Simulation summary

c-Na3PSe4 by r2SCAN (remark: signs depend on the cell's orientation) => second-harmonic coefficient (d14) 21.0 pm/V
Al3 Co1 O6 in R3 by r2SCAN (remark: signs depend on the cell's orientation) => second-harmonic coefficient (d33) 9.44 pm/V, second-harmonic coefficient (d22) -4.03 pm/V, second-harmonic coefficient (d11) 3.12 pm/V, second-harmonic coefficient (d31) 0.11 pm/V
Ba2 In1 La1 S5 in Cmc2_1 by r2SCAN (remark: signs depend on the cell's orientation) => second-harmonic coefficient (d31) -10.1 pm/V, second-harmonic coefficient (d33) 2.73 pm/V, second-harmonic coefficient (d32) 2.26 pm/V
In2 Te3 in Cc by r2SCAN (remark: signs depend on the cell's orientation) => second-harmonic coefficient (d33) -257 pm/V, second-harmonic coefficient (d11) -75.4 pm/V, second-harmonic coefficient (d31) 53.8 pm/V, second-harmonic coefficient (d12) -27.3 pm/V, second-harmonic coefficient (d13) -22.4 pm/V, second-harmonic coefficient (d32) 22.2 pm/V
Ag2CdSiTe2Se2 in C2 by r2SCAN (remark: signs depend on the cell's orientation) => second-harmonic coefficient (d23) -79.2 pm/V, second-harmonic coefficient (d22) -52.8 pm/V, second-harmonic coefficient (d14) -45.5 pm/V, second-harmonic coefficient (d16) -6.27 pm/V
YSiBO5 in P31 by r2SCAN (remark: signs depend on the cell's orientation) => second-harmonic coefficient (d33) 0.83 pm/V, second-harmonic coefficient (d11) 0.81 pm/V, second-harmonic coefficient (d22) -0.40 pm/V, second-harmonic coefficient (d31) -0.40 pm/V
GeO2 in Ama2 by r2SCAN (remark: signs depend on the cell's orientation) => second-harmonic coefficient (d31) -1.96 pm/V, second-harmonic coefficient (d32) 1.76 pm/V, second-harmonic coefficient (d33) 0.17 pm/V
Bi2TeS2 in R3m by r2SCAN (remark: signs depend on the cell's orientation) => second-harmonic coefficient (d22) 299 pm/V, second-harmonic coefficient (d31) 145 pm/V, second-harmonic coefficient (d33) 71.0 pm/V
Ge1 Se4 Zn2 in I-42m by r2SCAN (remark: signs depend on the cell's orientation) => second-harmonic coefficient (d14) -42.3 pm/V
ZnBe2S3 in Fdd2 by r2SCAN (remark: signs depend on the cell's orientation) => second-harmonic coefficient (d32) 4.73 pm/V, second-harmonic coefficient (d31) -4.72 pm/V, second-harmonic coefficient (d33) 0.02 pm/V
Ba2TiOF6 in Cc by r2SCAN (remark: signs depend on the cell's orientation) => second-harmonic coefficient (d33) -5.51 pm/V, second-harmonic coefficient (d11) 2.88 pm/V, second-harmonic coefficient (d13) 2.66 pm/V, second-harmonic coefficient (d31) -2.16 pm/V, second-harmonic coefficient (d32) -1.03 pm/V, second-harmonic coefficient (d12) 0.88 pm/V
C24H20BCs in I-42m by r2SCAN (remark: signs depend on the cell's orientation) => second-harmonic coefficient (d14) 0.63 pm/V
27H-SiC by r2SCAN (remark: signs depend on the cell's orientation) => second-harmonic coefficient (d33) 10.1 pm/V, second-harmonic coefficient (d31) -5.76 pm/V, second-harmonic coefficient (d22) -0.89 pm/V
In2 Se6 Zn3 in R3 by r2SCAN (remark: signs depend on the cell's orientation) => second-harmonic coefficient (d33) 49.7 pm/V, second-harmonic coefficient (d31) -14.0 pm/V, second-harmonic coefficient (d11) 5.20 pm/V, second-harmonic coefficient (d22) -0.31 pm/V
Bi2 Mg1 O6 Ti1 in R3 by r2SCAN (remark: signs depend on the cell's orientation) => second-harmonic coefficient (d33) -8.82 pm/V, second-harmonic coefficient (d31) -6.55 pm/V, second-harmonic coefficient (d11) -2.19 pm/V, second-harmonic coefficient (d22) 1.53 pm/V
O1 S1 Sr1 Zn1 in Cmc2_1 by r2SCAN (remark: signs depend on the cell's orientation) => second-harmonic coefficient (d33) 2.24 pm/V, second-harmonic coefficient (d31) -0.94 pm/V, second-harmonic coefficient (d32) -0.29 pm/V